First-principles data

* Fe2AgAl3 (P4/mmm), (110) surface, 8.1 Å film: GGA-PBEsol calculated energy gap 0.00 eV
* Rh-Ni compound Rh4Ni (Immm), (001) surface, 19.7-Å-thick slab: GGA-PBEsol calculated energy gap 0.00 eV
* NbNi (P4/mmm), (110) surface, 7.6 Å film: LDA calculated energy gap 0.00 eV
* (110) ordered Ba0.5Ca0.5Au surface (P4/mmm), 10.6-Å-thick slab: GGA-PBEsol calculated energy gap 0.00 eV